Formula & Space group & System & Theory & Result \\
\hline
NbTi$_3$Si$_2$Ge$_2$ & Pmm2 & - & DFT-r2SCAN & formation enthalpy -0.40 eV/atom \\
Bi$_5$SbSeTe$_8$ & - & 2D slab, +0.75% uniaxial strain along a shortest lattice vector & DFT (LDA) & valence band maximum below the vacuum level 5.47 eV \\
Al$_4$P$_3$As & R3m & - & PBE+D3(BJ) & electron effective mass m* 0.33 m₀ \\
WMoSe$_4$ & - & 2D slab, +2% biaxial strain in its plane & GFN1-xTB (tight binding) & electron effective mass m* 0.52 m₀ \\